Computed values

I4/mcm Hf2Si(211)/F-43m BeS(110) Schottky contact by r²SCAN+rVV10 with HSE06 band edges (remark: this method failed a lab check: a barrier's change between two metals on one substrate) -> Schottky barrier height for electrons 1.31 eV, Schottky barrier height for holes 2.77 eV
P63/mmc RhTe(10-10) on F-43m BeS(110) by r²SCAN+rVV10 -> shortest distance across the interface 3.28 Å, interface dipole 0.0475 eV